Computed values

SnNi₂Zr₆ (space group Immm, #71) | r2SCAN | formation energy from the elements: -0.3 eV atom⁻¹
Fe₂CuLiTe₄ (space group I4̄2m, #121) | r2SCAN | density: 5.22 g/cm3 | energy relative to the most stable decomposition products: 81 meV per atom | cohesive energy (E_coh): 3.24 eV atom⁻¹